Simulation summary

Task: estimate the DFT (r2SCAN) result for a Ga atom (bonded to 4 O; 3.74 Å from the defect) at interstitial H (charge -1; as a hydroxyl; nearest metals In at 2.6 Å, In at 2.7 Å, In at 2.9 Å, Ga at 3.1 Å and In at 3.3 Å) in amorphous InGaZnO4 of low density (5.53 g/cm³) (remark: such values missed their lab check; a learned potential made the glass; metals trap two of the electrons, and in HSE06 such forms are almost never as stable as charge +1).
Answer: ⁷¹Ga quadrupolar coupling constant C_Q -22.9 MHz and asymmetry parameter η of the electric field gradient tensor 0.47

Task: estimate the HSE06 on r2SCAN geometries result for a Ga atom (bonded to 4 O; 3.51 Å from the defect) at interstitial H (charge -1; as a hydroxyl; nearest metals Ga at 2.4 Å, Zn at 2.6 Å, In at 2.9 Å, Zn at 3.0 Å and Zn at 3.0 Å) in a-InGaZnO (In:Ga:Zn = 1:3:2) (remark: such values missed their lab check; a learned potential made the glass; metals trap two of the electrons, and in HSE06 such forms are almost never as stable as charge +1; includes a lasting rearrangement of the glass).
Answer: ⁷¹Ga quadrupolar coupling constant C_Q 10.3 MHz